Ca4Sn2N, (001) film, about 7 Å thick (on the ordered crystal's own axes), with Sr for the outermost Ca; hybrid DFT (HSE06); density of states within about 0.2 eV of the Fermi level: 0.409 states/eV per atom
hexagonal AlTiSiN (space group #186); hybrid DFT (HSE06); density of states within about 0.2 eV of the Fermi level: 0.461 states/eV per atom